Simulation summary

r2SCAN ΔSCF on r2SCAN+rVV10 geometries predicts that a Cl atom (bonded to Al and 2 Ru of the surface; one of 2 alike) of reacted SiCl4 (split into Cl2Si (on Ru) and 2 × Cl (on Al and Ru)) on RuAl(110) (clean surface) (adsorption density 1.00 nm⁻²) (remark: not checked against measurements; other products may be lower) has a core-level Cl 2p3/2 binding-energy shift (relative to Cl bonded to Si in gaseous SiCl4, after adding the adsorbate-free surface's work function) of -3.11 eV, an initial-state part of the Cl 2p3/2 shift (relative to Cl bonded to Si in gaseous SiCl4, after adding the adsorbate-free surface's work function) of 0.15 eV and a final-state (screening) part of the Cl 2p3/2 shift (relative to Cl bonded to Si in gaseous SiCl4, after adding the adsorbate-free surface's work function) of -3.26 eV.